First-principles data

hybrid DFT (HSE06) gives a (100)-oriented film of TiTaSi (about 11 Å thick (on the ordered crystal's own axes), with Zr for the outermost Ti) a D(E) averaged from about 0.2 eV below to about 0.2 eV above EF of 0.546 states/eV per atom. r²SCAN+rVV10 predicts that a free-standing 2D crystal of RhMnSe4 (P2/m) (1 layer) has a cleaving energy of 0.47 J/m^2. DFT (PBEsol) gives a titanium dopant on an aluminum site (Ti(Al)) (site 3 of 4) in ordered AlP0.25As0.75 (Pmn2_1) (1 in 16) a cell spin magnetic moment of 1 Bohr magnetons and a maximum atom-resolved spin moment of 0.709 Bohr magnetons. r²SCAN+D3(BJ) gives a free-standing 2D crystal of BiSb3Se4Te2 (Cm) (2 layers) (remark: doubtful) a VBM depth below vacuum of 5.48 eV. hybrid DFT (HSE06) gives Fr3Y2LuS6 (C2/m) a bulk modulus K of 44 GPa. hybrid DFT (HSE06) gives a sulfur dopant on a chlorine site (S(Cl)) in Rb4AuI2Cl (P2/m) (1 in 4) a lattice parameter a of 8.745 Å, a cell parameter along the b axis of 5.099 Å, a c of 8.841 Å, an avg. dopant–NN distance (6 neighbors) of 3.523 Å and a per-atom volume change ΔV/V0 of 0.554 %. HISS gives Pt2Pd7(10-10) (P-62m) (19.7 Å film) a work function of 5.59 eV. DFT (r2SCAN) predicts that a lutetium dopant on a hafnium site (Lu(Hf)) in HfTaSe2Te2 (P2/m) (1 in 4) has a D(E) averaged from about 0.4 eV below to about 0.4 eV above EF of 0.376 states/eV per atom. DFT (PBEsol) gives Hf substituting for Ca (15-fold site) in Ca3Cu8Ga3 (P-1) (1 in 6) a D(E) averaged from about 0.4 eV below to about 0.4 eV above EF of 0.435 states/eV per atom. HISS predicts that Cd3Se2Te(010) (Cc) (3.8 Å film) has an electron affinity of 3.40 eV. WC gives TiW2(001) (I4/mmm) (14.2 Å film) a D(E) averaged from about 0.2 eV below to about 0.2 eV above EF of 1.216 states/eV per atom. DFT (PBEsol) predicts that CsHgFCl2 (P2_1/m) (remark: doubtful) has a directionally averaged hole effective mass (harmonic mean) of 3.769 m₀. hybrid DFT (HSE06) predicts that the (100) surface of In2AlAs3 (C2) (6.3 Å film) has a VBM depth below vacuum of 5.46 eV. DFT-LDA gives the neutral sulfur vacancy (V(S)) (site 1 of 2) in MgS (Pmmn) (72-atom cell, S-rich) (remark: doubtful: it includes the strain energy of another functional's geometry) a defect formation energy of 4.51 eV. rev-vdW-DF2 gives SnSe3(100) (P2_1/m) (5.6 Å film) a computed band gap Eg of 0.52 eV. HSE12s gives the (001) surface of RhCo (I41/amd) (12.9 Å film) a D(E) averaged from about 0.2 eV below to about 0.2 eV above EF of 0.360 states/eV per atom, a spin polarisation of the electronic states near the Fermi level of -49.92 % and a maximum atom-resolved spin moment of 2.592 Bohr magnetons.